Simulation summary

At the r²SCAN level, SrIn4Ge2 (Cmmm) shows a real part ε<sub>1</sub> of the complex permittivity for 633 nm light of -17 and an Im(ε) at 633 nm of 27.
At the r²SCAN level, Mg<sub>2</sub>PtAl<sub>6</sub> (P-3m1) shows a mean Mg Bader volume of 6.9 Å^3, a mean Pt Bader volume of 41.5 Å^3 and a mean Al Bader volume of 17.4 Å^3.
According to r²SCAN, Ba<sub>3</sub>Ti<sub>2</sub>O<sub>7</sub> (I4/mmm) has a mean Ba Bader volume of 22.1 Å^3, a mean Ti Bader volume of 7.0 Å^3 and a mean O Bader volume of 13.0 Å^3.
At the r²SCAN+rVV10 level, C<sub>5</sub>H<sub>9</sub>NO<sub>3</sub>S (P-1) shows a conduction-band density-of-states effective mass of 5.8 m₀, an effective conduction band density of states (300 K) of 3.5e+20 per cm³, an E<sub>CB2</sub> − E<sub>CB1</sub> of 0.00 eV, an effective mass (holes) of 11 m₀, a density-of-states mass m<sub>d</sub>* for holes of 7.5 m₀ and an effective density of states in the valence band at 300 K of 5.2e+20 per cm³.